Simulation summary

Calculations on AgCrP2S6 in P2/c with LAK (remark: not the ground state) yield a net magnetic moment of 0.3 μB/atom. Calculations on Cu₃AsSeS₃ in Ama2 with MACE-MPA-0 (machine-learned potential) yield a bulk modulus of 60 GPa. With PBEsol+DMFT, we obtain for V₂Sn₃S₁₀ in C2/m (on the lattice of V2Sn3Se10) a largest lasting moment of a d shell in the paramagnet of 0.534 μB and a largest instantaneous moment of a d shell of 1.815 μB. Calculations on LiScO2 in R-3m with GW (G₀W₀@PBE) yield a calculated band gap of 5.3 eV. Calculations on C₂N₂Te₃ in Pnma (+1.2% biaxial strain in the (100) plane) with rVV10 yield an energy relative to the unstrained cell of 0.572 meV/atom and a mean in-plane stress, positive in tension of 0.292 GPa. Calculations on AuFeIBr₃ in P1 with rev-vdW-DF2 yield a largest spin moment on one atom of 3.505 μB. Calculations on MnHgF₂ in C2/m with r²SCAN yield a net magnetic moment of 0.0 μB/atom. With GGA-PBEsol, we obtain for Cs2KRbSe6 in Cm (remark: without LO-TO splitting) a highest zone-center phonon frequency of 245 cm-1.